Computed values

HSE06@PBE predicts that ordered WS0.75SeTe0.25 (space group P3m1) (at 1.5 GPa) has a calculated band gap of 0.97 eV. PET-MAD-S 1.6 (machine-learned potential) gives Cd3TeO6 (space group P21/c) (+3% biaxial strain in the (010) plane) a mean atomic volume of 13.0 Å³ per atom.